DFT results

- a-In–Ga–Zn–O with cation ratio In:Ga:Zn = 3:2:1, O atom (bonded to 3 Ga; 3.90 Å from the defect) at interstitial H (charge +1; as a hydroxyl; nearest metals Ga at 2.4 Å, Zn at 2.7 Å, In at 2.7 Å, Ga at 2.8 Å and In at 3.2 Å): LAK on r²SCAN geometries (remark: such values missed their lab check; a learned potential made the glass) ¹⁷O quadrupolar coupling constant C_Q 4.62 MHz
- amorphous In-Ga-Zn oxide (In:Ga:Zn = 1:4:1), O atom (bonded to 1 In, 1 Ga and 1 Zn at 1.82 to 2.11 Å), defect-free, quenched sample 4: r²SCAN with semicore states (remark: such values missed their lab check; a learned potential made the glass) ¹⁷O quadrupolar coupling constant C_Q 6.25 MHz